Computed values

Compound & Space group & Method & Hyperbolic bandwidth [eV] & avg. Im ε$_{inter}$ for λ from 800 to 2500 nm \\
\hline
tetragonal intermetallic Sc$_5$PdGa$_2$ & #140 & r²SCAN & 0.00 & 44 \\
monoclinic intermetallic Nb$_3$Mo$_7$ & #12 & r²SCAN & 0.00 & 32 \\
orthorhombic intermetallic Ca$_8$Pt$_3$Au$_2$ & #65 & r²SCAN & 0.00 & 36 \\
trigonal intermetallic MgTiPd$_2$Ga$_2$ & #164 & r²SCAN & 0.00 & 19 \\